crystal	symmetry	system	theory	remark	result
diffusion of the interstitial H along the coincidence interface of Si-terminated CoSi2(111) with Ru(0001)	-	domain matching at 7:13 surface unit cells, 5.2° twist, Ru carrying strains of 2% and 2%	PBEsol	the same calculation in r2SCAN missed its lab check; an idealized interface	migration barrier (along [-101]) 0.46 eV; migration barrier (along [1-21]) 0.46 eV; migration barrier in the easiest direction minus the bulk's 0.16 eV; migration barrier in the easiest direction minus the bulk's, plus the segregation energy -0.60 eV
WC	P-6m2	V migration by the vacancy mechanism, on W's site, paired with a vacancy of W	r²SCAN	not checked against measurements; activation energies built on it missed their lab check	migration barrier (within the (001) plane) 3.69 eV; upper bound on the migration barrier (in all three dimensions) 4.21 eV; top of the highest hop in which the guest moves (above the lowest guest-vacancy pair) 2.75 eV
Os	P63/mmc	Ga migration by the vacancy mechanism, on Os's site, paired with a vacancy of Os	optB86b-vdW on r²SCAN geometries	not checked against measurements	migration barrier (within the (001) plane) 2.95 eV; upper bound on the migration barrier (in all three dimensions) 3.03 eV; top of the highest hop in which the guest moves (above the lowest guest-vacancy pair) 0.55 eV; solute-vacancy binding energy (positive if they attract) 0.53 eV
TiTaN2	I41/amd, #141	Mn diffusion via vacancies, ordered alloy, substitutional on the N site, paired with a N vacancy	r²SCAN	not checked against measurements; a lower path may be missing; activation energies built on it missed their lab check	migration barrier (in all three dimensions) 1.89 eV; top of the highest hop in which the guest moves (above the lowest guest-vacancy pair) 1.06 eV